Calculated properties

| Formula | Case | Functional | Mean W–O_phosphoryl distance [Å] | Mean W–O(oxido) bond length [Å] | Mean W–O(hydroxido) bond length [Å] | W–water bond distance (avg.) [Å] | Number of H-bonds donated to outer-shell waters | Number of hydrogen bonds donated to the solute by outer-shell water molecules |
|---|---|---|---|---|---|---|---|---|
| [WO(H2PO4)2(OH)2(H2O)] dissolved in water | octahedral, singlet, ligand bound by 2 phosphoryl O, protonated at phosphoryl O ×4; ligand, in any protonation state: phosphate | B3LYP-D4/C-PCM with 12 explicit outer waters | 2.021 | 1.720 | 1.856 | 2.270 | 6 | 7 |